| crystal | symmetry | case | theory | result | experiment |
|---|---|---|---|---|---|
| SnO | Pca21 | sheet, 2 layers | DFT-HSE06 | E$_{vac}$ − E$_{CBM}$ 2.70 eV | SnO (P4/nmm): electron affinity = 3.8 eV (printed film about 4 nm thick, UPS) |
| GdBaS$_2$ | C2/m, monoclinic | - | DFT-HSE06 | largest local spin magnetic moment μ$_{spin}$ 6.927 μ_B | - |